Calculated properties

We ran optB88-vdW//rev-vdW-DF2 on the reaction Ru(C2H5)(Cp)* → Ru(Cp)* + C2H5* on Ru(10-11) (remark: the same calculation in rev-vdW-DF2 missed its lab check; an adsorbate's ring lies on the surface, and has nearly left its metal; the barrier may be too low, as DFT didn't follow the whole path; the barrier may be far too high, as the path may not begin at the reactant's lowest pose) and found that its activation barrier from the adsorbed reactant is 0.58 eV. We ran r2SCAN+rVV10 on the band of the bend of CH bonded to two C and Mo (mixed with the C-C stretch of CH bonded to two C and Mo; the highest in wavenumber of 6 such; one mode per cell) at the reacting site after the step aniline → NHPh* + H* (aniline dissociates at a bond to H) on Mo(110) (clean) (A_cell = 1.1 nm²) (remark: not checked against measurements; the product may have lower forms) and found that its infrared intensity (per cell, field normal to the surface) is 0.0 km/mol. When an O atom (bonded to 3 Ga; 2.74 Å from the defect) at interstitial H (charge -1; as a hydroxyl; nearest metals Ga at 2.5 Å, In at 2.7 Å, Ga at 2.7 Å, Ga at 2.9 Å and Ga at 2.9 Å) in amorphous indium gallium oxide with an atomic In:Ga ratio of 1:5 is calculated with DFT (r2SCAN) (remark: not checked against measurements; a learned potential made the glass; metals trap two of the electrons, and in HSE06 such forms are almost never as stable as charge +1; without the cell's charged background, about 0.2 eV higher per unit of positive charge; with the core hole its sign may differ), the initial-state O 1s binding-energy shift (relative to its element's mean in the defect-free film) is -0.55 eV and the initial-state O 1s binding-energy shift (relative to the same atom without the defect) is 0.00 eV. When the pre-reaction complex of the gas-phase ligand exchange Al(CH3)2Cl + SiCl(CH3)3 → Al(CH3)Cl2 + Si(CH3)4 (singlet state) is calculated with ωB97X-D3(BJ), the entropy at 298 K and 1 bar relative to the separated reactants is -162.2 J/(mol K) and the total Hirshfeld charge on the first reactant's atoms is -0.24 e. When a vacancy on the Si site near the interface of SiO2 on the polar faces of 4H-polytype SiC, model 3 (3-C, 1-O bonded site 0.6 Å into 4H-SiC from interface 1, Si face (0001) against SiO2) is calculated with hybrid DFT (HSE06) (remark: one site in one model; a metastable level; the defect moves or rebonds away from this site; includes a wider rearrangement of the stack; this method missed its lab check; includes rebonding), the vertical level above valence band of 4H-SiC (charge 0 to -1) is 3.54 eV, the relaxation energy after the vertical transition (charge 0 to -1) is 1.12 eV, the vertical level above valence band of 4H-SiC (charge -1 to 0) is 1.11 eV, the relaxation energy after the vertical transition (charge -1 to 0) is 1.31 eV and the mass-weighted displacement ΔQ between the charge states (0/-1) is 18.7 amu^½ Å. When an In atom (bonded to 5 O; 3.17 Å from the defect) at interstitial H (charge +1; as a hydroxyl; nearest metals Zn at 2.3 Å, Zn at 2.4 Å, Zn at 2.5 Å, Zn at 2.6 Å and Zn at 3.1 Å) in amorphous indium zinc oxide with an atomic In:Zn ratio of 1:5 is calculated with DFT (r2SCAN) (remark: such values missed their lab check, which had only other elements; a learned potential made the glass), the quadrupole coupling C_Q of ¹¹⁵In is -172 MHz and the field-gradient asymmetry η is 0.51. We ran harmonic transition-state theory on RPBE//rev-vdW-DF2 on the reaction Ti(NH3)CpCl* → Ti(HCl)(NH2)(Cp)* on N/Ti-terminated TiN(100) (remark: the path's real top is probably higher; probably too high; only an estimate, as no saddle converged) and found that its log10 of the forward rate constant in s⁻¹ (200 °C) is -19.6, its log10 of the forward rate constant in s⁻¹ (300 °C) is -14.0 and its log10 of the forward rate constant in s⁻¹ (400 °C) is -10.0. When the band of the wag of CH2 bonded to two C (one mode per cell) at the reacting site after the step O-H* + O-Si(nPr)Cl2* → (O)2Si(nPr)Cl* + HCl (earlier: Si(nPr)Cl3 binds at O-H and loses Cl as HCl) on amorphous SiO2 with 4.1 OH per nm² (1.5 nm² cell) is calculated with DFT (PBEsol) (remark: such values missed their lab check in r2SCAN+rVV10; one small patch, and a learned potential made the glass; the product may have lower forms), the harmonic wavenumber is 1312 cm-1. We ran LAK on r2SCAN geometries on an O atom (bonded to 2 In and 2 Ga; 2.64 Å from the defect) at an O vacancy (charge +2; the missing O was bonded to 3 Ga; nearest metals Ga at 1.8 Å, Ga at 2.1 Å, Ga at 2.8 Å, In at 3.1 Å and Ga at 3.5 Å) in amorphous indium gallium oxide with an atomic In:Ga ratio of 1:2 (remark: such values missed their lab check; a learned potential made the glass) and found that its quadrupole coupling C_Q of ¹⁷O is 2.14 MHz. We ran DFT (r2SCAN) on an O atom (bonded to 2 In and 1 Ga; 2.67 Å from the defect) at an O vacancy holding two H (charge 0; as two H on metals; the missing O was bonded to 1 In and 2 Ga; nearest metals In at 1.9 Å, Ga at 2.0 Å, Ga at 2.5 Å, Ga at 3.2 Å and Ga at 3.6 Å) in amorphous indium gallium zinc oxide with an atomic ratio of In:Ga:Zn = 2:3:1 (remark: not checked against measurements; a learned potential made the glass; includes a lasting rearrangement of the glass; with the core hole its sign may differ) and found that its initial-state O 1s binding-energy shift (relative to its element's mean in the defect-free film) is -0.31 eV and its initial-state O 1s binding-energy shift (relative to the same atom without the defect) is 0.05 eV. When the TS of the ligand exchange RuH2Cl2(g) + SiH4(g) → RuH3Cl(g) + SiH3Cl(g) (spin multiplicity 1, reaction step 2/2) is calculated with ωB97X-D3(BJ), the Si-Cl distance (bond that the reaction forms) is 2.66 Å and the Si-Cl Mayer bond order (bond that the reaction forms) is 0.26. When an O atom (bonded to 1 Ga and 2 Zn; 3.07 Å from the defect) at an O vacancy (charge 0; the missing O was bonded to 2 Ga and 1 Zn; nearest metals Ga at 1.5 Å, Ga at 1.5 Å, Zn at 2.0 Å, Ga at 2.9 Å and Zn at 3.5 Å) in amorphous indium gallium zinc oxide with an atomic ratio of In:Ga:Zn = 1:3:2 is calculated with HSE06 on r2SCAN geometries (remark: such values missed their lab check; a learned potential made the glass), the quadrupole coupling C_Q of ¹⁷O is 4.67 MHz. We ran RPBE//rev-vdW-DF2 on the formation of Ta(NH)* and (CH3)3CNH2* from Ta((CH3)3CNH2)(NH)* on the N-terminated (10-11) facet of ε-phase TaN and found that its activation barrier from the adsorbed reactant is 0.96 eV. We ran DD-r2SCAN on the Se_{Si}–B_{Si} center in diamond cubic Si (No. 227) (net magnetization 0 μB (q = +1), 1 μB (q = 0)) (remark: from an extrapolated curve; such barriers missed their lab check, and real ones can be far lower) and found that its classical capture barrier from the configuration-coordinate curves (electron capture at charge +1) is 1.33 eV. We ran DFT (r2SCAN) on diffusion of the interstitial H along the Σ5 (310)[001] symmetric tilt grain boundary in fluorite CoSi2 (remark: not checked against measurements) and found that its migration barrier (along [001]) is 0.89 eV, its migration barrier (along [1-30]) is 1.15 eV, its migration barrier in the easiest direction minus the bulk's is 0.68 eV and its migration barrier in the easiest direction minus the bulk's, plus the segregation energy is -0.15 eV. We ran DD-r2SCAN on a Mg_{Si} center in β-CSi (net magnetization 1 μB (q = -1), 0 μB (q = -2)) and found that its mass-weighted displacement ΔQ between the charge states (-1/-2) is 0.82 amu^½ Å and its largest displacement of an atom between the charge states (-1/-2) is 0.08 Å. We ran TASK on r2SCAN+rVV10 geometries on 2H-MoTe2 (P63/mmc) substitutionally doped with zirconium to 5.4×10²⁰ cm⁻³ (4.17% of the molybdenum sites) (bulk van der Waals crystal, ordered neutral dopants, lattice fixed at undoped-host r2SCAN+rVV10 values, mm2 (C2v) site, without spin-orbit coupling) (remark: not checked against measurements; another form is close in energy, and other methods may prefer it) and found that its share of the conduction band edge on Zr is 0.6 % and its spin splitting of the conduction band edge (minority minus majority) is 0.080 eV. We ran r2SCAN+rVV10 on the reaction W-O + NH3 → W-NH2 + H-O of one molecule with one W-O bond in amorphous WO3 network (typical W–O bond (1.7 Å) whose attacked W has 5 O neighbours and whose leaving O has 1 W neighbours) (remark: not checked against measurements; a learned potential made the glass; its cells are open ones, with large voids; the search is unsure in glasses with a metal) and found that its energy of the molecule beside the bond before it reacts (relative to the free gas and the empty glass) is -1.29 eV. We ran ωB97M-V/C-PCM//B3LYP-D4 on the aqueous cleavage of the Si-C bond of SiF3-CH=CH2 (a cluster model of a low-k film, as made or after a plasma) by F⁻ (3 further explicit waters, etchant at 1 mol/L, an alternative to the lowest path found, associative path) (remark: this method missed its lab check; rough, as a constrained structure stands in for a saddle) and found that its Gibbs energy barrier at 25 °C (largest rise from the reactants or any minimum reached first) is 118.1 kJ/mol. When a W_{i} center in sapphire (Al2O3) (spin state with total moment 0 μB for defect charge +6 and 1 μB for defect charge +5, metastable form of the defect at charge +5) is calculated with HISS (remark: the same atoms are lower as another defect; one charge is never the lowest (negative U); an unsure charge correction; this method missed its lab check), the transition level above valence band (+6/+5) is 0.65 eV and the transition level below conduction band (+6/+5) is 8.79 eV. When vacancy-mediated hafnium diffusion in CNb (No. 225) (substitutional on the Nb site, paired with V_Nb) is calculated with optB86b-vdW on r2SCAN geometries (remark: not checked against measurements; activation energies built on it missed their lab check), the migration barrier (in all three dimensions) is 5.27 eV and the top of the highest hop in which the guest moves (above the lowest guest-vacancy pair) is 5.27 eV. We ran DFT (r2SCAN) on interstitial O near the interface of SiO2 on the polar faces of Al0.25Ga0.75N (5.7 Å into the amorphous SiO2 from interface 2, the N face, (000-1), of Al0.25Ga0.75N against SiO2, bonded to 1 O + 1 Si at charge +1, bonded to 1 Ga + 1 Si at charge -2, Fermi level at the VBM of Al0.25Ga0.75N, against O2 molecules) (remark: one site in one model; not checked against measurements) and found that its formation energy (charge +1) is 1.39 eV and its formation energy (charge 0) is 1.28 eV. We ran harmonic transition-state theory on rev-vdW-DF2 on the reaction ZrCl* → Zr* + Cl* on Al-terminated D023-ZrAl3(110) (remark: this method missed its lab check on barriers) and found that its log10 of the forward rate constant in s⁻¹ (200 °C) is -0.8, its log10 of the forward rate constant in s⁻¹ (300 °C) is 1.5, its log10 of the forward rate constant in s⁻¹ (400 °C) is 3.1 and its log10 of the backward rate constant in s⁻¹ (300 °C, per site at unit coverages) is 8.7. We ran binary-encounter-Bethe (BEB) theory on G0W0 levels//ωB97X-D3(BJ) on gaseous SbEtCl2 (name: dichloro(ethyl)antimony) (remark: not checked against measurements) and found that its electron-impact ionization rate coefficient (Maxwellian electrons, kT = 2 eV) is 4.4e-16 m³/s, its electron-impact ionization rate coefficient (Maxwellian electrons, kT = 3 eV) is 3.8e-15 m³/s, its electron-impact ionization rate coefficient (Maxwellian electrons, kT = 5 eV) is 2.5e-14 m³/s and its electron-impact ionization rate coefficient (Maxwellian electrons, kT = 10 eV) is 1.3e-13 m³/s. We ran r2SCAN+rVV10 on Cu-site Mg at the Al-terminated θ-CuAl2(001)–BLG coincidence interface (1.08 nm² per solute atom, 3:20 coincidence of surface unit cells, 15° in-plane rotation, strain in graphene of 3.5% and -0.4%) (remark: not checked against measurements; an idealized interface, with no sites tried inside the graphene; a lower, rearranged form isn't counted; may depend strongly on the coverage; a lower, rearranged form on a fracture surface isn't counted) and found that its free-surface segregation energy from a substitutional site in bulk CuAl2 (negative if bound) (solute on the CuAl2 fracture surface) is -0.41 eV. We ran hybrid DFT (HSE06) on the Ti_{Al}–Li_{Al} center in wurtzite AlN (charge -2, spin 1/2, about Cs symmetry, nucleus: N with 2 Al at 1.82 Å, 1 Ti at 1.86 Å and 1 Li at 2.08 Å, 1.86 Å from the atom with the most spin) and found that its principal ¹⁴N hyperfine value (smallest in size) is -3.25 MHz, its principal ¹⁴N hyperfine value (middle in size) is -3.96 MHz, its principal ¹⁴N hyperfine value (largest in size) is -5.29 MHz and its core-polarization part of the isotropic ¹⁴N hyperfine coupling is 1.67 MHz. We ran r2SCAN on HSE06 geometries on a Ni_{Y} center in cubic O3Y2 (charge 0, spin 1/2, on the Y site with 6 O at a mean 2.28 Å, about Ci symmetry) and found that its net spin on all the Ni atoms is 1.00 electrons, its net spin on all the O atoms is -0.01 electrons and its net spin on all the Y atoms is 0.01 electrons. We ran harmonic transition-state theory on optB88-vdW//rev-vdW-DF2 on the reaction Al(N(CH3)2)3* → Al(N(CH3)2)2* + N(CH3)2* on Al/Sc-terminated Al3Sc(111) precovered with 3.4 N(CH3)2 per nm² (lateral cell area: 2.03 nm²) (remark: the same calculation in rev-vdW-DF2 missed its lab check on clean surfaces' barriers; the layer rearranges into a higher form than its reference, and a lower one may exist; may be too fast, as any rise to the separated fragments isn't counted) and found that its log10 of the forward rate constant in s⁻¹ (200 °C) is 3.5, its log10 of the forward rate constant in s⁻¹ (300 °C) is 4.6 and its log10 of the forward rate constant in s⁻¹ (400 °C) is 5.3. We ran RPBE ΔSCF on r2SCAN+rVV10 geometries on a C atom (bonded to 3 H and C) of intact adsorbed C2H5 on Cu(111) (clean surface) (coverage = 1.14/nm2) (remark: not checked against measurements) and found that its core-level C 1s binding-energy shift (relative to C bonded to 4 H in gaseous CH4, after adding the adsorbate-free surface's work function) is -1.80 eV. When the gas-phase ion-pair formation e⁻ + WF5(NiPr2) → WF5⁻ + NiPr2⁺ (rearranged) + e⁻ is calculated with B2GP-PLYP-D3(BJ)//ωB97X-D3(BJ) (remark: not checked against measurements), the thermochemical threshold energy at 0 K is 5.65 eV. When a Sb adatom on Ir(111) is calculated with DFT (PBEsol) (remark: the same calculation in r2SCAN+rVV10 missed its lab check on barriers), the hopping diffusion barrier in the easiest direction is 0.301 eV. We ran r2SCAN+rVV10//rev-vdW-DF2 on the reaction MoF5* + SiH3* → MoF4* + SiH3F* on Si-terminated Mo5Si3(110) (remark: the same calculation in rev-vdW-DF2 missed its lab check) and found that its activation barrier from the separately adsorbed reactants is 1.83 eV.